Rb4CsICl4 (No. 44); DFT-PBEsol; average volume per atom: 39 Å3/atom
WTa3As4 (No. 5); BEEF-vdW; average volume per atom: 17 Å3/atom
SnZn4SiO8 (No. 82); DFT (r2SCAN) (remark: without LO-TO splitting); maximum zone-center phonon frequency (no LO-TO splitting): 868 cm^-1
MgCa2Te3 (No. 164); DFT (r2SCAN); average volume per atom: 30 Å3/atom
FrScO2 (I-42d); DFT (r2SCAN); static k value: 14
In4As3Bi (No. 215); r2SCANh; computed band-gap energy: 0.0 eV
ZnSi (No. 62); hybrid DFT (HSE06); density of states within about 0.4 eV of the Fermi energy: 0.203 states/eV per atom
RbNaMg2As2 (P4mm); DFT-PBEsol; mh* (harmonic average over directions): 0.595 m_e; GH: 14.39 GPa; Young's modulus (Voigt–Reuss–Hill average): 35.72 GPa; c11: 69.13 GPa; c12: 6.67 GPa